Calculated properties

Hf3NbS8 (space group R-3m, No. 166) by r2SCAN+rVV10 → single-layer work function Φ 5.53 eV, net magnetic moment of the monolayer 1 μB per formula unit, layer thickness d (between outermost atomic centres) 2.92 Å, monolayer strain on release from the crystal 0.0 %, center-to-center distance between adjacent layers in the bulk 5.99 Å, shortest interlayer contact 3.68 Å
ScP2Se6 (space group R3, No. 146) by r2SCAN+rVV10 → single-layer work function Φ 6.31 eV, net magnetic moment of the monolayer 1 μB per formula unit, layer thickness d (between outermost atomic centres) 3.50 Å, monolayer strain on release from the crystal 0.0 %, center-to-center distance between adjacent layers in the bulk 6.69 Å, shortest interlayer contact 3.82 Å
CuMn3O8 (space group R-3m, No. 166) by r2SCAN+U+rVV10 → single-layer work function Φ 8.29 eV, net magnetic moment of the monolayer 8 μB per formula unit, layer thickness d (between outermost atomic centres) 1.91 Å, monolayer strain on release from the crystal -0.3 %, center-to-center distance between adjacent layers in the bulk 4.37 Å, shortest interlayer contact 2.97 Å
Ca4SiN (space group Cmcm, No. 63) by r2SCAN+rVV10 → single-layer work function Φ 2.81 eV, net magnetic moment of the monolayer 0.98 μB per formula unit, layer thickness d (between outermost atomic centres) 6.48 Å, center-to-center distance between adjacent layers in the bulk 9.27 Å, shortest interlayer contact 3.71 Å
Hf3NbSe8 (space group R-3m, No. 166) by r2SCAN+rVV10 → single-layer work function Φ 5.28 eV, net magnetic moment of the monolayer 1 μB per formula unit, layer thickness d (between outermost atomic centres) 3.17 Å, monolayer strain on release from the crystal 0.0 %, center-to-center distance between adjacent layers in the bulk 6.35 Å, shortest interlayer contact 3.82 Å
ZrPtBi (space group I4/mmm, No. 139) by r2SCAN+rVV10 → single-layer work function Φ 4.36 eV, layer thickness d (between outermost atomic centres) 8.53 Å, monolayer strain on release from the crystal -2.3 %, center-to-center distance between adjacent layers in the bulk 11.62 Å, shortest interlayer contact 3.53 Å
CoMnS2 (space group P-4m2, No. 115) by r2SCAN+rVV10 → single-layer work function Φ 5.25 eV, net magnetic moment of the monolayer 2 μB per formula unit, layer thickness d (between outermost atomic centres) 2.52 Å, monolayer strain on release from the crystal -1.5 %, center-to-center distance between adjacent layers in the bulk 4.79 Å, shortest interlayer contact 3.65 Å
Ba2Rh2Zn (space group R-3m) by r2SCAN+rVV10 → single-layer work function Φ 2.07 eV, layer thickness d (between outermost atomic centres) 4.68 Å, monolayer strain on release from the crystal -0.6 %, center-to-center distance between adjacent layers in the bulk 9.30 Å, shortest interlayer contact 4.20 Å